Calculated properties

TiMo$_{2}$ (space group I4/mmm, no. 139) was studied in r2SCAN, where its Θ$_{D}$ (elastic) equals 433.1 K.

Within GW (G0W0@PBE), rock-salt calcium sulfide ((001) in-plane biaxial strain of +2.4%, no out-of-plane cell relaxation) is found to have a theoretical lowest direct band-gap energy E$_{dir}$ of 5.041 eV. In experiments on unstrained CaS (Fm-3m), the smallest direct gap is 5.3 eV.